Simulation summary

Crystal & Case & Theory & Remark & C_Q(¹⁷O) [MHz] \\
\hline
In-Ga-O in the amorphous phase (In:Ga at. ratio 1:2) & O atom (bonded to 3 In and 1 Ga; 3.40 Å from the defect) at an O vacancy (charge 0; the missing O was bonded to 2 In and 1 Ga; nearest metals In at 1.8 Å, Ga at 1.8 Å, In at 2.5 Å, Ga at 3.6 Å and Ga at 3.6 Å) & HSE06 on r2SCAN geometries & such values missed their lab check; a learned potential made the glass & 1.78 \\